Computed values

HfVGe(100) slab [P4/nmm], 3.7 Å film by PBEsol -> density of states within about 0.2 eV of the Fermi energy 1.260 states/eV per atom
Y₃AuZn₂(112̄0) slab [P3̄m1], 10.0 Å film by r²SCAN+SOC (remark: doubtful: it includes the strain energy of another functional's geometry) -> surface energy 1.11 J/m²
VMnAl2 [F-43m], (110) surface, 12.4 Å film by PBEsol -> magnetic moment per atom 0.14 μ_B/atom
TaCrN [P31m] by HISS -> calculated band gap 0.00 eV